Computed values

Pca2₁ ZrO₂ with 6.25% Ga on cation sites, compensated by vacancies on 1.56% of O sites ((001) film, ε_xx = ε_yy = +2%, single SQS cell (Zr₃₀Ga₂O₆₃), lowest unconstrained switching pathway found, 32 f.u. switched) was studied in PBEsol (remark: not checked against measurements), where its polarization switching barrier equals 41.5 meV per formula unit.

wurtzite AlN with 16.7% Ca and 16.7% Hf on the cation sublattice ((0001) film, +2% biaxial strain, Al₃₂Ca₈Hf₈N₄₈ SQS cell, homogeneous polarization switching via the h-BN-like structure) was studied in HSE06 on r2SCAN+rVV10 geometries (remark: not checked against measurements), where its polarization switching barrier equals 204.2 meV per formula unit.

Within HSE06 on r2SCAN+rVV10 geometries, ZnO (wurtzite), In content 12.5% of cation sites, compensating cation vacancies 6.25% of cation sites (stress-free, one Zn₃₉In₆O₄₈ SQS, homogeneous ferroelectric reversal along the path through the layered-hexagonal nonpolar reference) (remark: not checked against measurements) is found to have a polarization switching barrier of 70.3 meV per formula unit.

Within LDA, ZnO (wurtzite), Mn content 16.7% of cation sites (stress-free, one Zn₄₀Mn₈O₄₈ SQS, homogeneous ferroelectric reversal along the path through the layered-hexagonal nonpolar reference) (remark: not checked against measurements; a structure has almost no gap, so the k-mesh may be too coarse; an electronic state is unsure; sensitive to the k-mesh or electronic state) is found to have a polarization switching barrier of 106.6 meV per formula unit and a relative energy of the reversed state (initial state = 0, dopants not redistributed) of -0.3 meV per formula unit.

Within r2SCAN, wurtzite AlN with 16.7% Zn and 16.7% Ti on the cation sublattice ((0001) film, -1% biaxial strain, Al₃₂Zn₈Ti₈N₄₈ SQS cell, homogeneous polarization switching via the h-BN-like structure) (remark: not checked against measurements) is found to have a polarization switching barrier of 406.2 meV per formula unit, a relative energy of the reversed state (initial state = 0, dopants not redistributed) of -2.1 meV per formula unit and a half of the polarisation reversal 2P_s along the c-axis of 133.5 μC/cm2.

Sn-doped polar orthorhombic Hf₀.₅Zr₀.₅O₂ (Pca2₁) with Sn on 6.25% of cation sites ((111) film, ε_xx = ε_yy = -2%, single SQS cell (Hf₁₅Zr₁₅Sn₂O₆₄), lowest unconstrained switching pathway found, 32 f.u. switched) was studied in r2SCAN+rVV10 (remark: not checked against measurements), where its polarization switching barrier equals 26.7 meV per formula unit.

AlN (wurtzite), Y content 33.3% of cation sites ((0001) film, -2% biaxial strain, Al₃₂Y₁₆N₄₈ SQS cell, homogeneous polarization switching via the h-BN-like structure) was studied in LDA (remark: not checked against measurements), where its polarization switching barrier equals 423.9 meV per formula unit and its relative energy of the reversed state (initial state = 0, dopants not redistributed) equals 2.3 meV per formula unit.

wurtzite GaN with 16.7% Sr and 16.7% Ge on the cation sublattice (zero stress, single Ga₃₂Sr₈Ge₈N₄₈ SQS, lowest-energy unconstrained switching path found, 48 f.u. reversed) was studied in PBEsol (remark: not checked against measurements), where its polarization switching barrier equals 68.8 meV per formula unit.